First-principles data

Formula; Case; Method; Remark; Result
freestanding (010)-oriented Hf0.5Zr0.5O2 thin film 2 cation layers thick, cut from the ferroelectric orthorhombic Pca2_1 phase; polar axis c, Hf and Zr in alternate planes, in-plane lattice relaxed, with areas as cut, bare; PBEsol on r²SCAN+rVV10 geometries; "not checked against measurements; the film left that phase as it relaxed, and what it became depends on the search"; "surface excess energy per unit area relative to the parent crystal, averaged over both sides 1.548 J m-2; ΔE_tot w.r.t. the bulk P21/c phase 1338.7 meV per cation; size of the vacuum-level shift from one face to the other 0.00 eV"
a free-standing (011) film of 8 cation layers cut from polar orthorhombic (Pca21) ZrO2; polar axis c, with 1 × (O replaced by 2 Cl) on each face per 38 Å² cell, faces named by its polarization as cut; LDA on r²SCAN+rVV10 geometries; "not checked against measurements; the film left that phase as it relaxed, and what it became depends on the search"; "area-normalized excess energy ΔE/2A (average of both faces, relative to the crystal and free HCl and H2O at 0 K) 0.663 J m-2; ΔE vs. bulk m-phase (P21/c) and free HCl and H2O at 0 K 235.7 meV per cation; vacuum level step across the film (positive-polarization side minus negative-polarization side) 0.00 eV"